Computed values

When tetragonal MnCs3F6 [I4/mmm, #139] is calculated with r2SCAN+U, the formation energy from the elements is -2.97 eV atom⁻¹.

We ran r2SCAN meta-GGA on tetragonal Pt2KAs2 [I4/mmm, #139] (nonmagnetic calculation) and found that its formation energy from the elements is -0.44 eV atom⁻¹.